DFT results

LDA run on ordered MoS₀.₂₅Se₁.₇₅ (P3m1) (remark: doubtful: it includes the strain energy of another functional's geometry) finished: formation energy per atom = -0.77 eV per atom
PBE run on Ta2S5 (C2/m) finished: formation energy per atom = -0.70 eV per atom
PBEsol+SOC run on ordered In₀.₅Ga₀.₅ (Pm3̄m) finished: theoretical band gap = 0.00 eV
PET-OMat-S (machine-learned potential) run on Sb₃N₅ (Imm2) (remark: doubtful: it relaxed to a cell whose proportions differ from the given one's by over 8%) finished: V/N = 14.0 Å^3/atom
PBE run on B2 AlRu (Pm-3m), -3% uniaxial strain along [111] finished: near-Fermi-level density of states (DOS, window half-width ≈ 0.2 eV) = 0.794 states/eV per atom, mean magnitude of the group velocity on the Fermi surface = 5.509 10⁵ m/s, strain energy per atom = 13.55 meV/atom, axial stress under uniaxial loading (tensile positive) = -11.02 GPa
SevenNet-l3i5 (machine-learned potential) run on RuIrCuPt (P4mm) finished: elastic stiffness c44 = 72.95 GPa, Hill-averaged Poisson ratio = 0.340, speed of sound (longitudinal, polycrystalline) = 4.163 km s⁻¹, polycrystalline transverse sound velocity = 2.049 km s⁻¹, Debye characteristic temperature from elastic data = 283.0 K
r²SCAN run on TiPdTe₂S₂ (P2/m) finished: average Ti-site bond length (6 nearest neighbors) = 2.669 Å
HSE06+D3(BJ)-ATM run on ordered Sc₀.₆Ga₀.₄N (I4/mmm) finished: theoretical band gap = 1.31 eV
PBEsol run on MgZn₂Te₃ (P6₃mc), keeping the CdZn₂Te₃ lattice finished: average nearest-neighbor distance ⟨dNN⟩ = 2.661 Å, average Mg-site bond length (4 nearest neighbors) = 2.756 Å
PBE run on cubic perovskite lead metastannate (remark: without LO-TO splitting) finished: highest phonon wavenumber at q = 0 (without LO–TO splitting) = 636 cm⁻¹
PET-MAD-S 1.6+D3(BJ) (machine-learned potential) run on ordered W₀.₅Mo₀.₅O₂ (P6̄m2), +1% uniaxial deformation along [11̄00], cell otherwise fixed finished: frequency of the lowest Γ-point optical mode (negative values denote imaginary frequencies) = 24.15 cm⁻¹
MACE-MPA-0 (machine-learned potential) run on Sr2RuZrO6 (I4/m) finished: frequency of the lowest Γ-point optical mode (negative values denote imaginary frequencies) = -44.49 cm⁻¹
PBEsol run on ordered Ta₀.₈Nb₀.₂P (P6̄m2) finished: VRH shear modulus G = 129.7 GPa, isotropic Young's modulus in the Voigt–Reuss–Hill (VRH) scheme = 323.2 GPa, elastic stiffness c11 = 301.3 GPa, elastic stiffness c12 = 124.3 GPa, elastic stiffness c13 = 168.2 GPa, elastic stiffness c33 = 436.0 GPa
optB86b-vdW run on Mo2SSe3, sheet, +0.8% biaxial strain in its plane (remark: doubtful) finished: directional harmonic mean hole mass ⟨1/mh*⟩⁻¹ = 4.058 mₑ
PBE+D3(BJ) run on As₈Te₉ (R3̄m), under biaxial strain of -0.5% in the (0001) plane finished: near-Fermi-level density of states (DOS, window half-width ≈ 0.4 eV) = 0.185 states/eV per atom, strain energy per atom = 0.384 meV/atom, mean in-plane normal stress in the tension-positive convention = -0.475 GPa
PBEsol run on NaCd₁₃ (Fm3̄c) finished: D_calc = 7.713 g/cm3, average nearest-neighbor distance ⟨dNN⟩ = 2.925 Å, cell parameter a = 13.67 Å, average Na-site bond length (24 nearest neighbors) = 3.962 Å